Simulation summary

DFT-HSE06 run on RbCuTe3 (C2/c), (001) face, 7.7 Å thick film finished: computed electronic band gap = 0.74 eV
DFT-PBEsol run on BaSr3Cu2 (C2/m), (110) surface, 4.2 Å film finished: computed electronic band gap = 0.00 eV
DFT-r2SCAN run on MnFe2CoNi2 (P4/mmm) finished: computed electronic band gap = 0.00 eV
r2SCAN+rVV10 run on NbRuNiAl (I-4m2) finished: computed electronic band gap = 0.00 eV
HSE06+D3(BJ) run on CuInSe2 (C2) finished: computed electronic band gap = 0.95 eV [experiment: CuInSe2 (chalcopyrite, I-42d): band gap 0.98 eV]
DFT (LDA) run on CdCN2 (I-42d), (110) face, 10.3 Å thick film finished: computed electronic band gap = 2.14 eV
DFT-HSE06 run on Ni5Ga2Si (I4/mmm), (100) surface, 5.4 Å film finished: computed electronic band gap = 0.00 eV
PBEsol+DMFT run on BaNiGa3 (I4mm), (100) surface, 4.4 Å film finished: computed electronic band gap = 0.00 eV
HISS run on Hf3ZrS2Se6 (Pm), sheet, 2 layers finished: computed electronic band gap = 1.58 eV
DFT-HSE06 run on TaW2Mo5 (P4_2/mmc) finished: computed electronic band gap = 0.00 eV
PBEsol+DMFT run on Mg2RhNiSb2 (Ibam) finished: computed electronic band gap = 0.00 eV
DFT-PBEsol run on LaZrPd2, (110) surface slab, film thickness ~7 Å, plane indexed on the ordered lattice finished: computed electronic band gap = 0.00 eV